Computed values

a-In–Ga–Zn–O with cation ratio In:Ga:Zn = 2:3:1, In atom (bonded to 6 O; 3.13 Å from the defect) at interstitial H (charge -1; as a hydroxyl; nearest metals Ga at 2.3 Å, In at 2.7 Å, In at 2.8 Å, In at 3.1 Å and Ga at 3.2 Å) by HSE06 on r²SCAN geometries (remark: such values missed their lab check, which had only other elements; a learned potential made the glass; it may ionize in a larger cell; metals trap two of the electrons, and in HSE06 such forms are almost never as stable as charge +1) => quadrupole coupling constant C_Q of ¹¹⁵In 194 MHz
a-InGaO (In:Ga = 2:1), In atom (bonded to 6 O at 2.06 to 2.23 Å), pristine, quenched model 3 by LAK on r²SCAN geometries (remark: such values missed their lab check, which had only other elements; a learned potential made the glass) => quadrupole coupling constant C_Q of ¹¹⁵In -167 MHz
a-In–Ga–Zn–O with cation ratio In:Ga:Zn = 5:1:6, In atom (bonded to 6 O; 2.87 Å from the defect) at interstitial H (charge +1; as a hydroxyl; nearest metals Zn at 2.4 Å, Zn at 2.4 Å, In at 2.6 Å, Ga at 2.7 Å and In at 2.9 Å) by HSE06 on r²SCAN geometries (remark: such values missed their lab check, which had only other elements; a learned potential made the glass) => quadrupole coupling constant C_Q of ¹¹⁵In -102 MHz
a-InZnO (In:Zn = 1:5), In atom (bonded to 6 O at 2.13 to 2.29 Å), pristine, quenched model 5 by LAK on r²SCAN geometries (remark: such values missed their lab check, which had only other elements; a learned potential made the glass) => quadrupole coupling constant C_Q of ¹¹⁵In 163 MHz